DFT results

- columbite CaNb2O6, +0.75% biaxial strain in the (001) plane: PBE0@PBE (remark: doubtful: the step to a band edge, which was taken from another method's bands, may not hold here) theoretical electronic band gap 6.5 eV
- ordered W0.5Mo0.5O3 (Pmm2, orthorhombic): DFT (LDA) (remark: doubtful: the gap is so narrow that the bands may be crossed or inverted) theoretical electronic band gap 0.0 eV
- Ba2NbO6Ti (P4/mmm, tetragonal): LAK theoretical electronic band gap 0.0 eV
- Ag5In3O4 (C2/m, monoclinic): r2SCAN+rVV10 theoretical electronic band gap 0.0 eV
- HfO6Sr2Zr (Fm-3m, cubic), at 10 GPa: DFT-PBEsol theoretical electronic band gap 3.6 eV
- Ga5AlN4P2 (Cm): MS2 theoretical electronic band gap 0.1 eV
- AlCu2Ni (Fm-3m, cubic): DFT-PBEsol theoretical electronic band gap 0.0 eV
- α-Ga2O3 (R-3c), at 2 GPa: BLYP theoretical electronic band gap 2.7 eV; vs experiment: Ga2O3 (α, corundum, R-3c) at ambient pressure: band gap = 5.1 eV
- AlCu2InO4 (P2/m, monoclinic): HSE06+D3(BJ) theoretical electronic band gap 2.5 eV
- NbOCl3 (P-421m): HSE06@PBE theoretical electronic band gap 4.5 eV
- In2GaP3 (P3m1): DFT-PBEsol theoretical electronic band gap 0.5 eV
- CdHgSSe (R3m, rhombohedral), -1.5% biaxial strain in the (0001) plane: DFT-HSE06 theoretical electronic band gap 0.8 eV
- NaBiCl4, sheet, +4% biaxial strain in its plane: DFT-PBEsol theoretical electronic band gap 2.6 eV
- Se2TaTe2W (P3m1, trigonal), +0.75% biaxial strain in the (0001) plane: DFT-PBEsol theoretical electronic band gap 0.0 eV
- C4NbTa2V (Pmm2, orthorhombic), -2.25% uniaxial strain along [100], other dimensions held: r2SCAN+rVV10 theoretical electronic band gap 0.0 eV
- LiNbO3 (Cc), at 12 GPa: PBE0@PBE theoretical electronic band gap 6.3 eV; vs experiment: LiNbO3 (trigonal, R3c) at ambient pressure: band gap = 4.2 eV (single crystal)